Computed values

HSE06+D3 predicts that TiSn2S3Se3 (space group R3) (-2% uniaxial strain along [11-20]) has a lattice parameter along the a axis of 6.370 angstrom, a c-axis lattice parameter of 18.59 angstrom, a mass density of 4.781 g/cc, an average nearest-neighbour interatomic distance of 2.503 angstrom, a shortest Se–X distance (X in the first shell) of 2.615 angstrom and a first-shell Se bond distance (max.) of 2.669 angstrom. DFT (PBEsol) predicts that Na6CrS4 (space group P63mc) (moments aligned ferromagnetically) has a calculated bandgap energy of 0.00 eV. DFT (PBEsol) predicts that Na2TlInCl4 (space group Imma) (on the lattice of Na2TlInBr4) (remark: doubtful) has a reciprocal of the direction-averaged inverse hole effective mass of 2.003 m₀. DFT (PBEsol) predicts that Nb5Te4 (space group I4/m) (under biaxial strain of +1% in the (001) plane) has a density of electronic states g(E) within roughly 0.2 eV on either side of the Fermi level of 0.580 states/eV per atom, a strain energy of 2.043 meV atom⁻¹ and a ⟨σ_∥⟩ (tension positive) of 1.729 GPa.